Task: estimate the PBEsol result for trigonal BaSi₂ (P3̄m1) (uniaxially strained by -2.4% along [112̄0], zero transverse strain).
Answer: resistivity ρ at 300 K 25.8 μΩ-cm

Task: estimate the HSE06 result for Ga₆PAs₄Sb (Pmm2).
Answer: calculated band gap 1.17 eV